Computed values

Calculations on Si_Ga in GaIn3N4 in Cm with r2SCAN with HSE06 band edges (remark: further charges may be stable; Its formation energy is below zero at every Fermi level, so either the crystal takes up this defect in bulk, or a competing phase that would limit it isn't listed) yield a trap level E_t − E_v (+/0) of 1.00 eV and a trap depth E_c − E_t (+/0) of 0.01 eV.
With r2SCAN, we obtain for the (1 1 1) surface plane of BaO13Ti6 in P-1 (terminated by O over 2 O and Ti) a γ_surf of 0.89 J m⁻².
With r2SCAN with HSE06 band edges, we obtain for Y_Ba in AlBaF5 in P21/c (crystallographic site 4e at (0.28, 0.23, 0.02), synthesis conditions most favoring the defect) a formation energy (charge +1, Fermi level at VBM) of -5.94 eV, a formation energy (charge 0, Fermi level at VBM) of 2.65 eV and a formation energy (charge -1, Fermi level at VBM) of 12.02 eV.
With HSE06, we obtain for a random substitutional alloy of Sn0.881Si0.119O2 in P42/mnm a calculated VBM–CBM gap of 2.89 eV.
Calculations on Nb on Zr's site in PbZrO3 in Pbam with r2SCAN with HSE06 band edges yield a number of unpaired electrons in the +1 charge state of 0.00, a number of unpaired electrons in the 0 charge state of 1, a number of unpaired electrons in the -1 charge state of 0.00, a number of unpaired electrons in the -2 charge state of 1 and a number of unpaired electrons in the -3 charge state of 0.00.
With r2SCAN+rVV10 with HSE06 band edges, we obtain for F_Te in Cd3MgTe4 in I-42m (optimal growth conditions for forming the defect) a formation energy (charge +1, Fermi level at VBM) of 1.15 eV, a formation energy (charge 0, Fermi level at VBM) of 2.95 eV, a formation energy (charge -1, Fermi level at VBM) of 3.86 eV and a formation energy (charge -2, Fermi level at VBM) of 6.47 eV.
Calculations on a neutral F vacancy (on the site with bonds of Y 2.29, Y 2.30, Y 2.30 Å) in YF3 (orthorhombic, charge 0, unpaired electrons: 1) with HSE06 (remark: not checked against measurements) yield a defect formation energy (DFE) w.r.t. one half of a free F2 molecule of 6.64 eV.
Calculations on Al_Ge in As4CdGe2Mg in I-4 (Wyckoff position 2b at (0, 0, 0.5), most favourable chemical potential limit for the defect) with r2SCAN+rVV10 with HSE06 band edges yield a ΔH_f (E_F = E_VBM + E_g/2) of 0.33 eV.
Calculations on the V_As–Zn_Ga complex in AsGa with HSE06 (remark: the host may rearrange around Zn_Ga–v_As(-2); v_As can rearrange into a lower defect) yield an E_bind (energy cost of separating the pair) for n-type limit, E_F = E_c of 0.06 eV.
With r2SCAN, we obtain for the (1 1 -2) surface plane of alpha-O8P2Zn3 (terminated by Zn over ZnO2) a γ_surf of 0.71 J m⁻².
Calculations on the (10-10) surface of LaAl2Ge2 in P-3m1 (ending in La over AlGe and, on the other side, ending in AlGe over AlGe) with r2SCAN yield a mean surface excess energy per unit area of 0.97 J m⁻² and a directionally averaged mean tensile surface stress f of 0.7 N/m.
With r2SCAN+rVV10, we obtain for the (0 1 0) surface plane of CsFe2Se3 in Cmcm (terminated by Cs over Se, from the bulk band edges) an E_vac − E_VBM of 4.66 eV.
Calculations on the (001) surface of SrV4O10 in P-1 (ending in O over 2 O, 2 O, O and 4 V) with r2SCAN+U yield an energy of occupied surface states above the valence band maximum of 0.15 eV and a mean of the two principal surface stresses (tension positive) of 3.2 N/m.
Calculations on the (11-20) surface plane of CuS7SiY3 in P63 (terminated by Y (out of YS) over Y, S (out of YS) and S) with r2SCAN yield an energy of occupied surface states above the valence band maximum of 0.15 eV, a lowest empty surface level below the bottom of the conduction band of 0.49 eV and a mean of the two principal surface stresses (tension positive) of 0.1 N/m.
Calculations on the (11-21) surface plane of HfRuSi in P-62m (terminated by RuSi over Hf) with r2SCAN yield a work function Φ of 4.58 eV.
With r2SCAN+U, we obtain for the (0001) surface plane of GaO3V in P63/mmc (terminated by a half layer of GaO over O) a perpendicular relaxation of the outermost gallium atoms away from the slab's central plane of -0.06 Å and a perpendicular relaxation of the outermost oxygen atoms away from the slab's central plane of 0.71 Å.